According to DFT-r2SCAN, Ca3Ag8Al (R3m) has a Ca-3d N(E$_{F}$) per eV per Ca atom of 0.41, an Ag-4d N(E$_{F}$) per eV per Ag atom of 0.044 and an Al-3p N(E$_{F}$) per eV per Al atom of 0.83.

At the r²SCAN+rVV10 level, CsEr$_{6}$CI$_{12}$ (No. 148) shows a VB1–VB2 splitting in the spin channel of the VBM of 0.00 eV.

At the DFT-r2SCAN level, Mg3Zn2Ga9 (Immm) shows an absorptive part of the interband relative permittivity at 0.5 eV of 160, an absorptive part of the interband relative permittivity at 0.75 eV of 75, an absorptive part of the interband relative permittivity at 1 eV of 55, an absorptive part of the interband relative permittivity at 1.25 eV of 49, an absorptive part of the interband relative permittivity at 1.5 eV of 47 and an absorptive part of the interband relative permittivity at 2 eV of 39.

At the r²SCAN+rVV10 level, C10H10CaO8S2 (P-1) shows an in-plane m$_{e}$* of 3.6 m_e, a m*$_{DOS}$ (electrons) of 3.5 m_e, a conduction band effective density of states N$_{c}$ at 300 K of 1.7e+20 per cm³, an energy separation to the next conduction band of 0.14 eV, an effective hole mass of 7.3 m_e and an intralayer hole effective mass of 5.7 m_e.